DFT results

r2SCAN+rVV10 gives GdSiCl [P-3m1, #164] a maximum magnetic moment on an individual atom of 7.03 μ_B, a magnetization of 0.00 T, a magnitude of the spin polarisation of the Fermi-level density of states of 0.00 % and a lowest energy among non-FM spin configurations, referenced to FM of -21 meV per magnetic atom.
r²SCAN gives TbNi4Cu [P-6m2, #187] a volume per atom of 13.4 Å3/atom.
RPBE gives the Bi2Sn4Se7 (11-1) surface [C2/m, #12] a surface energy per unit area of 0.03 J/m^2.
r²SCAN gives the Y6UO12 (0001) surface [R-3, #148] (on: anion) a CH3 adsorption energy at an anion site of 0.34 eV.